Computed values

Q: What does DD-PBE0 on HSE06 geometries give for S on N's site next to Sc on Al's site in wurtzite AlN in P63mc (charge 0, spin 1/2, about Cs symmetry, nucleus: Al with 3 N at 1.85 to 1.87 Å and 1 S at 2.19 Å, 3.8 Å from the atom with the most spin)?
A: The ²⁷Al CQ is 9.51 MHz and the N↑ − N↓ in the atom's Voronoi cell is 0.024 electrons.

Task: estimate the DD-PBE0 on HSE06 geometries result for C on O's site next to Y on Al's site in alpha-Al2O3 in R-3c (charge +1, spin 1/2, about C1 symmetry, nucleus: Al with 5 O at 1.86 to 1.99 Å and 1 C at 2.10 Å, 2.1 Å from the atom with the most spin) (remark: a lower, rearranged state exists).
Answer: ²⁷Al CQ -3.53 MHz and N↑ − N↓ in the atom's Voronoi cell 0.032 electrons